Computed values

RbAlP (C2/m, No. 12) was studied in PBEsol, where its lowest zone-center optical phonon frequency (negative if imaginary) equals 64.22 1/cm.

ZnCd4S3Se2 (R3m, No. 160) was studied in PET-OMAD-S (machine-learned potential), where its lowest zone-center optical phonon frequency (negative if imaginary) equals 27.97 1/cm.